| formula | space group | functional | result |
|---|---|---|---|
| Dion–Jacobson layered perovskite CsBa₂Nb₃O₁₀ | - | DFT-r2SCAN | calculated density 5.63 g/cm³; E_hull (compound itself excluded from the hull) -9 meV atom⁻¹; cohesive energy (E_coh) 6.33 eV/atom |
| Au2Zn2Sn | I4/mmm | DFT-PBEsol | calculated density 11.72 g/cm³; DOS at the Fermi level 0.28 per eV per atom |